Computed values

Compound  Case  Functional  Remark  E$_{seg}$ vs. substitutional solute in bulk W (E$_{seg}$ < 0: segregation favored) [eV]
sigma-9 (114)[1$\bar{1}$0] symmetric tilt grain boundary in bcc W containing P  substituted for W where the boundary is most open, one solute atom per 0.85 nm² of grain boundary  r2SCAN  this method missed its lab check; the solute relaxes over 1 Å off that site  -1.32
Si at the coincidence interface of W(001) with TiN(001)  most stable interstitial site, one solute atom per 0.80 nm², matched at 8:9 surface cells, rotated by 45°, TiN strained by -0.2% and -0.2%  r2SCAN  not checked against measurements; an idealized interface, with no sites tried inside the TiN  -1.90